Co2Mn3Fe(PO4)6 (P1, #1) / r²SCAN+U shifted to the HSE06 gap / long-wavelength refractive index 1.94 / ε_inf 3.76 / index of refraction at 589 nm 2.10 / optical anisotropy Δn in the long-wavelength limit 0.050 / birefringence value (Δn) at λ = 589 nm 0.135 / absorption threshold for vertical transitions at α = 1 μm⁻¹ 2.28 eV